Calculations on the reaction [C6H6N]* + TiCl4 → Cl* + [C6H6N]TiCl3 at a full inhibitor layer of aniline (bound by aniline → C6H6N* + ½ H2; 4.5 per nm²) on bare TiN(100) surface (cell footprint 1.78 nm², gas pressure set to 10 Pa) with transition-state theory on rev-vdW-DF2//r²SCAN+rVV10 (remark: not checked against measurements; from a constrained structure, not a true saddle; the true top may be higher; with estimated vibrations) yield a log10 of the reactive uptake coefficient at 250 °C of -28.6. Calculations on the gas-phase reaction SiF$_4$ + HI → SiF$_3$I + HF with transition-state theory with Eckart tunneling on ωB97M-V//ωB97X-D3(BJ) (remark: this method missed its lab check on rates) yield a log10 of the per-collision reaction probability at 100 °C in the high-pressure limit of -27.7, a log10 of the per-collision reaction probability at 200 °C in the high-pressure limit of -22.5, a log10 of the per-collision reaction probability at 300 °C in the high-pressure limit of -19.0 and a log10 of the per-collision reaction probability at 400 °C in the high-pressure limit of -16.6. Calculations on the reaction TaCl5 → TaCl4* + Cl* on pristine W(110) (cell footprint 1.13 nm², gas pressure set to 10 Pa) with transition-state theory on r²SCAN+rVV10 (remark: this method missed its lab check on sticking probabilities; an upper limit; no saddle was found) yield a log10 of the reactive uptake coefficient at 250 °C of 0.0. Calculations on the homogeneous gas-phase silylation step Al(C$_2$H$_5$)$_3$ + Si$_2$H$_6$ → Al(C$_2$H$_5$)$_2$(SiH$_3$) + SiH$_3$CH$_2$CH$_3$ with transition-state theory with Eckart tunneling on ωB97M-V//ωB97X-D3(BJ) (remark: not checked against measurements) yield a log10 of the per-collision reaction probability at 100 °C in the high-pressure limit of -23.2, a log10 of the per-collision reaction probability at 200 °C in the high-pressure limit of -19.5, a log10 of the per-collision reaction probability at 300 °C in the high-pressure limit of -17.1 and a log10 of the per-collision reaction probability at 400 °C in the high-pressure limit of -15.4. Calculations on the gas-phase reaction SiH$_2$Cl$_2$ + N$_2$H$_4$ → SiH$_2$ClNHNH$_2$ + HCl with transition-state theory with Eckart tunneling on ωB97M-V//ωB97X-D3(BJ) (remark: this method missed its lab check on rates) yield a log10 of the per-collision reaction probability at 100 °C in the high-pressure limit of -8.9, a log10 of the per-collision reaction probability at 200 °C in the high-pressure limit of -8.1, a log10 of the per-collision reaction probability at 300 °C in the high-pressure limit of -7.5 and a log10 of the per-collision reaction probability at 400 °C in the high-pressure limit of -7.1. With transition-state theory on rev-vdW-DF2//r²SCAN+rVV10, we obtain for the reaction [C4H10O3P]* + MoCl5 → Cl* + [C4H10O3P]MoCl4* at a full inhibitor layer of butylphosphonic acid (bound by BuPO3H2 → PC4H10O3* + ½ H2; 5.7 per nm²), less one molecule per cell, on pristine Ru(0001) (cell footprint 1.57 nm², gas pressure set to 10 Pa) (remark: not checked against measurements; each molecule is taken to wait as the bound ion; from a constrained structure, not a true saddle; includes a rearrangement of the surface; the reference layer relaxed to a lower form; the top may be a constrained point on the way into the layer; with estimated vibrations) a log10 of the reactive uptake coefficient at 400 °C of -2.7. Calculations on the gas-phase insertion SiH2Cl2 + SiF2 → SiH2ClSiClF2 with transition-state theory with Eckart tunneling on ωB97M-V//ωB97X-D3(BJ) (remark: this method missed its lab check on rates; may be far slower at low pressure) yield a log10 of the per-collision reaction probability at 100 °C in the high-pressure limit of -14.6, a log10 of the per-collision reaction probability at 200 °C in the high-pressure limit of -12.6, a log10 of the per-collision reaction probability at 300 °C in the high-pressure limit of -11.3 and a log10 of the per-collision reaction probability at 400 °C in the high-pressure limit of -10.3. With transition-state theory with Eckart tunneling on ωB97M-V//ωB97X-D3(BJ), we obtain for the gas-phase protolysis Pt(acac)2 + HCl → Pt(acac)Cl + Hacac (Hacac: acetylacetone (enol), acac: acetylacetonate) (remark: this method missed its lab check on rates) a log10 of the per-collision reaction probability at 100 °C in the high-pressure limit of -18.6, a log10 of the per-collision reaction probability at 200 °C in the high-pressure limit of -15.4, a log10 of the per-collision reaction probability at 300 °C in the high-pressure limit of -13.4 and a log10 of the per-collision reaction probability at 400 °C in the high-pressure limit of -11.9. With transition-state theory on optB88-vdW//r²SCAN+rVV10, we obtain for the reaction [C2H4]H* + RuO4 → [C2H4]ORuO2(OH)* at a full inhibitor layer of iodoethane (bound by EtI → C2H5* + I*; 2.7 per nm²) on pristine Cu(111) (cell footprint 1.48 nm², gas pressure set to 10 Pa) (remark: not checked against measurements; an upper limit; with estimated vibrations) a log10 of the reactive uptake coefficient at 250 °C of 0.0. With transition-state theory with Eckart tunneling on ωB97M-V//ωB97X-D3(BJ), we obtain for the metathesis reaction WCl$_5$ + SiH$_2$I$_2$ → WCl$_4$I + SiH$_2$ClI in the gas phase (remark: not checked against measurements; strong spin-orbit coupling is left out) a log10 of the per-collision reaction probability at 100 °C in the high-pressure limit of -13.7, a log10 of the per-collision reaction probability at 200 °C in the high-pressure limit of -12.1, a log10 of the per-collision reaction probability at 300 °C in the high-pressure limit of -11.0 and a log10 of the per-collision reaction probability at 400 °C in the high-pressure limit of -10.2. With transition-state theory on r²SCAN+rVV10, we obtain for the reaction [C2H3O2]* + Mo(C6H6)2 → [C2H3O2]Mo(C6H6)* + C6H6 at a full inhibitor layer of acetic acid (bound by AcOH + OH* → C2H3O2* + H2O; 5.4 per nm²), less one molecule per cell, on OH-terminated amorphous Al$_2$O$_3$ (7.2 OH nm⁻²) (cell footprint 1.11 nm², gas pressure set to 10 Pa) (remark: not checked against measurements; a lower path may exist; a structure isn't fully relaxed; from a constrained structure, not a true saddle; one patch of a glass that a learned potential made; the constraint may raise the top; the reference layer relaxed to a lower form; the slab has a lower form; the true top may be higher; with estimated vibrations) a log10 of the reactive uptake coefficient at 250 °C of -22.3. With transition-state theory on r²SCAN+rVV10, we obtain for the reaction MoCl5 → MoCl4* + Cl* at a full inhibitor layer of trimethoxy(phenyl)silane (bound by SiPh(OMe)3 → SiC9H13O3* + ½ H2; 1.3 per nm²) on pristine Mo(110) (cell footprint 1.54 nm², gas pressure set to 10 Pa) (remark: not checked against measurements; an upper limit; with estimated vibrations) a log10 of the reactive uptake coefficient at 400 °C of 0.0. With transition-state theory with Eckart tunneling on ωB97M-V//ωB97X-D3(BJ), we obtain for the gas-phase ligand exchange Ru(Me-amd)2(CO)2 + SiH2Cl2 → Ru(Me-amd)Cl(CO)2 + SiH2ClN(C(CH3)(NCH3))(CH3) (Me-amd: N,N'-dimethylacetamidinate) (remark: not checked against measurements; overstated, as the saddle lies below the reactants) a log10 of the per-collision reaction probability at 100 °C in the high-pressure limit of -8.2, a log10 of the per-collision reaction probability at 200 °C in the high-pressure limit of -8.0, a log10 of the per-collision reaction probability at 300 °C in the high-pressure limit of -7.8 and a log10 of the per-collision reaction probability at 400 °C in the high-pressure limit of -7.6. Calculations on the gas-phase reaction Ru(C2H5)Cp(CO)2 + C6H5OH → Ru(OC6H5)(C2H5)(CO)2 + CpH (second reactant: a molecular model of a phenolic hydroxyl; surface modeled: an oxidised carbon mask, or a resist) with transition-state theory with Eckart tunneling on ωB97M-V//ωB97X-D3(BJ) (remark: not checked against measurements; part of the path wasn't followed, so the barrier may be higher) yield a log10 of the per-collision reaction probability at 100 °C in the high-pressure limit of -23.9, a log10 of the per-collision reaction probability at 200 °C in the high-pressure limit of -20.3, a log10 of the per-collision reaction probability at 300 °C in the high-pressure limit of -17.9 and a log10 of the per-collision reaction probability at 400 °C in the high-pressure limit of -16.3. With transition-state theory with Eckart tunneling on ωB97M-V//ωB97X-D3(BJ), we obtain for the gas-phase protolysis Ru(C2H5)Cp(CO)2 + N2H4 → Ru(NH2NH)(C2H5)(CO)2 + CpH (remark: this method missed its lab check on rates; part of the path wasn't followed, so the barrier may be higher) a log10 of the per-collision reaction probability at 100 °C in the high-pressure limit of -21.9, a log10 of the per-collision reaction probability at 200 °C in the high-pressure limit of -18.6, a log10 of the per-collision reaction probability at 300 °C in the high-pressure limit of -16.4 and a log10 of the per-collision reaction probability at 400 °C in the high-pressure limit of -14.8. Calculations on the metathesis reaction B(CH$_3$)$_3$ + Zn(C$_2$H$_5$)$_2$ → B(CH$_2$CH$_3$)(CH$_3$)$_2$ + Zn(C$_2$H$_5$)(CH$_3$) in the gas phase with transition-state theory with Eckart tunneling on ωB97M-V//ωB97X-D3(BJ) (remark: not checked against measurements) yield a log10 of the per-collision reaction probability at 100 °C in the high-pressure limit of -9.6, a log10 of the per-collision reaction probability at 200 °C in the high-pressure limit of -8.9, a log10 of the per-collision reaction probability at 300 °C in the high-pressure limit of -8.5 and a log10 of the per-collision reaction probability at 400 °C in the high-pressure limit of -8.1. Calculations on the reaction OH* + Hhfac → hfac* + H2O (Hhfac = hexafluoroacetylacetone (enol)) on amorphous HfO2 with 6.7 OH per nm² (1.19 nm² cell, gas at 10 Pa) with transition-state theory on r²SCAN+rVV10 (remark: this method missed its lab check on sticking probabilities; one patch of a glass that a learned potential made; with estimated vibrations) yield a log10 of the reactive uptake coefficient at 250 °C of 0.0. With transition-state theory with Eckart tunneling on ωB97M-V//ωB97X-D3(BJ), we obtain for the gas-phase reaction MoF6 + Si(NH2)(OSiH3)3 → Mo(NHSi(OSiH3)3)F5 + HF (second reactant: a molecular model of an amino group on oxide; surface modeled: silicon oxynitride) (remark: not checked against measurements) a log10 of the per-collision reaction probability at 100 °C in the high-pressure limit of -16.3, a log10 of the per-collision reaction probability at 200 °C in the high-pressure limit of -14.4, a log10 of the per-collision reaction probability at 300 °C in the high-pressure limit of -13.1 and a log10 of the per-collision reaction probability at 400 °C in the high-pressure limit of -12.3. With transition-state theory with Eckart tunneling on ωB97M-V//ωB97X-D3(BJ), we obtain for the gas-phase reaction Hf(CH3)2Cp2 + Si(NH2)4 → Hf(NHSi(NH2)3)(CH3)2Cp + CpH (second reactant: a molecular model of an amino group; surface modeled: silicon nitride) (remark: not checked against measurements; another of the model's groups binds in the highest saddle, which may lie too low) a log10 of the per-collision reaction probability at 100 °C in the high-pressure limit of -19.8, a log10 of the per-collision reaction probability at 200 °C in the high-pressure limit of -17.2, a log10 of the per-collision reaction probability at 300 °C in the high-pressure limit of -15.5 and a log10 of the per-collision reaction probability at 400 °C in the high-pressure limit of -14.2. With transition-state theory on optB88-vdW//r²SCAN+rVV10, we obtain for the reaction O-H* + Ru(EtCp)2 → O-Ru(EtCp)* + EtCpH (Ru(EtCp)2 = bis(ethylcyclopentadienyl)ruthenium) at a full inhibitor layer of trimethoxy(propyl)silane (bound by Si(nPr)(OMe)3 + H* → SiC5H13O2* + CH4O; 2.0 per nm²) on a-WO$_3$ surface (4.1 OH nm⁻²) representing the native oxide of tungsten (cell footprint 1.46 nm², gas pressure set to 10 Pa) (remark: not checked against measurements; a surface atom is drawn up, over an unknown barrier; no saddle was found; one patch of a glass that a learned potential made; the products lie above the transition state; with estimated vibrations) a log10 of the reactive uptake coefficient at 250 °C of -25.1. With transition-state theory with Eckart tunneling on ωB97M-V//ωB97X-D3(BJ), we obtain for the gas-phase ligand exchange Pt(MeCp)(CH3)3 + SiH3N(CH3)2 → Pt(N(CH3)2)(MeCp)(CH3)2 + SiH3CH3 (remark: not checked against measurements) a log10 of the per-collision reaction probability at 100 °C in the high-pressure limit of -34.2, a log10 of the per-collision reaction probability at 200 °C in the high-pressure limit of -28.7, a log10 of the per-collision reaction probability at 300 °C in the high-pressure limit of -25.1 and a log10 of the per-collision reaction probability at 400 °C in the high-pressure limit of -22.5. Calculations on the gas-phase insertion pathway from WF$_6$ + SiF$_2$ to W(SiF$_3$)F$_5$ with transition-state theory with Eckart tunneling on ωB97M-V//ωB97X-D3(BJ) (ωB97X-V for some structures) (remark: this method missed its lab check on rates; may be far slower at low pressure) yield a log10 of the per-collision reaction probability at 100 °C in the high-pressure limit of -12.5, a log10 of the per-collision reaction probability at 200 °C in the high-pressure limit of -10.9, a log10 of the per-collision reaction probability at 300 °C in the high-pressure limit of -9.7 and a log10 of the per-collision reaction probability at 400 °C in the high-pressure limit of -9.0. Calculations on the gas-phase silylation MoO2Cl2 + SiH4 → MoO2(SiH3)Cl + HCl with transition-state theory with Eckart tunneling on ωB97M-V//ωB97X-D3(BJ) (remark: not checked against measurements) yield a log10 of the per-collision reaction probability at 100 °C in the high-pressure limit of -27.1, a log10 of the per-collision reaction probability at 200 °C in the high-pressure limit of -22.1, a log10 of the per-collision reaction probability at 300 °C in the high-pressure limit of -18.7 and a log10 of the per-collision reaction probability at 400 °C in the high-pressure limit of -16.4. With transition-state theory with Eckart tunneling on ωB97M-V//ωB97X-D3(BJ), we obtain for the gas-phase reaction SiCl(CH$_3$)$_3$ + N$_2$H$_4$ → SiCl(CH$_3$)$_2$(NHNH$_2$) + CH$_4$ (remark: this method missed its lab check on rates) a log10 of the per-collision reaction probability at 100 °C in the high-pressure limit of -35.2, a log10 of the per-collision reaction probability at 200 °C in the high-pressure limit of -29.1, a log10 of the per-collision reaction probability at 300 °C in the high-pressure limit of -25.0 and a log10 of the per-collision reaction probability at 400 °C in the high-pressure limit of -22.1.